Crystal	Space group	System	Theory	Remark	Result
B/P co-doped amorphous silica (3 B and 2 P per 14 Si, Si28B6P4O75 supercell)	-	reaction Si-O + HCl → Si-Cl + H-O of one molecule with one Si-O bond, initial state with the molecule next to one representative site: d(Si–O) = 1.6 Å, ∠Si–O–Si = 138°, attacked Si neighbors 4 O, leaving O neighbors 2 Si	r2SCAN+rVV10	the glass is a bond-switching model	internuclear distance r between the attacked silicon and the leaving oxygen 1.60 Å; distance of the molecule's chlorine atom from the attacked silicon atom 4.68 Å; Cl–H distance (Cl from the molecule, H the transferred atom) 1.30 Å; O···H distance (leaving atom to transferred atom) 4.62 Å
beta-Si3N4	P63/m	Pd on Si's site, charge -1, spin 3/2, about Cs symmetry, nucleus: Si with 4 N at 1.68 to 1.74 Å, 3.09 Å from the atom with the most spin	r2SCAN on HSE06 geometries	the ground state is unsure; the isotropic part lacks core polarization	²⁹Si a_iso 2.36 MHz; ²⁹Si dipolar hyperfine coupling T (A∥ = a_iso + 2T) -0.41 MHz
gas-phase dissociation LaCl3(PMe3)⁻ → LaCl2(PMe3) + Cl⁻	-	-	ωB97M-V//ωB97X-D3(BJ)	not checked against measurements	D(0 K) 2.78 eV
gaseous CH2Br	-	name: bromomethyl radical	binary-encounter-Bethe (BEB) theory on G0W0 levels//ωB97X-D3(BJ)	not checked against measurements	peak position of the electron-impact ionization cross section 65 eV
amorphous Ga2O3	-	Ga atom (bonded to 4 O; 3.87 Å from the defect) at an O vacancy holding one H (charge -1; as H on metal; the missing O was bonded to 3 Ga; nearest metals Ga at 1.7 Å, Ga at 1.7 Å, Ga at 2.0 Å, Ga at 3.3 Å and Ga at 3.3 Å)	LAK on r2SCAN geometries	such values missed their lab check; a learned potential made the glass; metals trap two of the electrons; the sign means little, as η is near 1	⁷¹Ga QCC (C_Q) -21.0 MHz
amorphous indium gallium zinc oxide with an atomic ratio of In:Ga:Zn = 3:2:1	-	In atom (bonded to 6 O; 2.64 Å from the defect) at interstitial H (charge +1; as a hydroxyl; nearest metals Ga at 2.5 Å, In at 2.6 Å, In at 2.7 Å, In at 2.8 Å and In at 2.8 Å)	HSE06 on r2SCAN geometries	such values missed their lab check, which had only other elements; a learned potential made the glass	¹¹⁵In nuclear quadrupole coupling constant (C_Q) 245 MHz
a bilayer of HfSSe (S-Hf-Se from the bottom) on SnS2 in AbC BaC stacking	-	sites lettered from the bottom, anions in capitals, strained to a common lattice	DFT (LDA)	not checked against measurements	calculated E_gap 0.39 eV
a free-standing (001) film of 2 cation layers cut from tetragonal (P42/nmc) HfO2	-	indexed on a 3.6 × 3.6 × 5.2 Å cell, with 2 H2O taken up on each face per 25 Å² cell	r2SCAN+rVV10	not checked against measurements; it may have no barrier to the lower form; the bare film was held to its symmetry; sensitive to the arrangement of H; only metastable	ΔIP vs. bare film (bulk VBM reference, mean of both surfaces) -2.00 eV